## aqueous oxidation of the Si-Si bond of SiH2-SiH2 in the ring SiH2(SiH2)5 (a cluster model of amorphous silicon) by peracetic acid, extra explicit H2O: 3, etchant: 1 mol/L, mechanism: one-step oxidation
ωB97M-V/SMD//B3LYP-D4 results
remark: this method missed its lab check
gas-phase electronic energy term in the Gibbs free energy barrier ΔG‡ at 25 °C: 114.3 kJ mol⁻¹
implicit solvation term in ΔG‡ (25 °C): -48.1 kJ mol⁻¹
ZPE part of the Gibbs barrier (25 °C): -2.5 kJ mol⁻¹
thermal enthalpy correction to ΔG‡ (excluding ZPE) at 25 °C: 0.3 kJ mol⁻¹
ΔG‡ − ΔH‡ at 25 °C (entropic term, −TΔS‡): 53.4 kJ mol⁻¹

## reaction of the HF2⁻ anion with SiH2(GeH3)–GeH3 (model compound for SiGe) that cleaves the Si–Ge linkage in water, 6 additional explicit water molecules, 1 M etchant, associative mechanism
ωB97M-V/SMD//B3LYP-D4 results
remark: this method missed its lab check; rough, as its top isn't a saddle; ωB97M-V's barriers for Ge and SiGe are far above those from measured etch rates
gas-phase electronic energy term in the Gibbs free energy barrier ΔG‡ at 25 °C: 62.2 kJ mol⁻¹
implicit solvation term in ΔG‡ (25 °C): -11.8 kJ mol⁻¹
ZPE part of the Gibbs barrier (25 °C): -6.7 kJ mol⁻¹
thermal enthalpy correction to ΔG‡ (excluding ZPE) at 25 °C: 5.9 kJ mol⁻¹
ΔG‡ − ΔH‡ at 25 °C (entropic term, −TΔS‡): 37.1 kJ mol⁻¹